Calculated properties

- Sn-doped polar orthorhombic (Pca2_1) HfO2 with Sn on 6.25% of the cation sites and uncompensated vacancies on 3.12% of the O sites, cell and ions relaxed to zero stress, single Hf30Sn2O62 SQS cell, single-domain state, 1 along the long axis, 3 along P measured from the fluorite phase: DFT-HSE06 (remark: not checked against measurements) stiffness matrix element C11 330 GPa, stiffness matrix element C22 371 GPa, stiffness matrix element C33 371 GPa, stiffness matrix element C23 117 GPa, stiffness matrix element C13 89 GPa, stiffness matrix element C12 114 GPa
- Mo (space group Im-3m), adsorbed atomic F on the (110) surface, unreconstructed, with the step along [1-11], on the vicinal (5 4 -1) surface with terraces 11.5 Å wide, one F per 8.1 Å of step, with F in the terrace's middle, bonded to 2 Mo of the terrace: r2SCAN+rVV10 on rescaled PBEsol geometries (remark: not checked against measurements) E − E(most stable terrace site) 0.09 eV